Computed values

| crystal | space group | system | functional | remark | result |
|---|---|---|---|---|---|
| gallium phosphide | C2/m, No. 12 | point defect Gaᵢ⁰, biaxially strained by -1% in the (112̄0) plane, cell of 36 atoms | PBEsol | - | largest displacement magnitude among host-lattice atoms 0.199 angstrom |
| palladium silicide | Fm3̄m, No. 225 | point defect Au_Pd, 1/16 substitution | AM05 | doubtful: the average over energy may be far from the value at the Fermi level itself, and can even change the other way | near-Fermi-level density of states (DOS, window half-width ≈ 0.4 eV) 0.475 states/eV per atom |
| W₃Ge₂Si₄ | Fmm2, No. 42 | (010)-oriented surface, 13.9 Å thin film | PBEsol | - | near-Fermi-level density of states (DOS, window half-width ≈ 0.2 eV) 0.537 states/eV per atom |
| ordered Hf₀.₂₅Ti₀.₇₅Si | Pm, No. 6 | point defect Al_Si (site 1 of 4), doped with 25% aluminum | r2SCAN | - | near-Fermi-level density of states (DOS, window half-width ≈ 0.4 eV) 0.472 states/eV per atom |
| barium titanium ruthenium oxide Ba₂TiRuO₆ | P4/mmm, No. 123 | point defect H_O (next to 1 Ru and 1 Ti), doped with 8.33% hydrogen | vdW-DF-cx | - | near-Fermi-level density of states (DOS, window half-width ≈ 0.4 eV) 0.334 states/eV per atom; degree of spin polarisation around E_F -1.41 %; M_tot per cell 0.827 μB; max. atomic spin moment m_s 0.291 μB |
| Pt-Cu-Zn compound Pt₂CuZn | Fm3̄m, No. 225 | (110)-oriented surface, 8.5 Å thin film | PBE | - | theoretical band gap 0.00 eV |
| WTi3O8 | C222 | - | MACE-MPA-0 (machine-learned potential) | - | cell volume per atom 12.3 Å^3/atom |
| Ga3Al2As5 | R3m | (11-20) surface, 8.1 Å film | PBE | - | valence band maximum below the vacuum level 5.11 eV |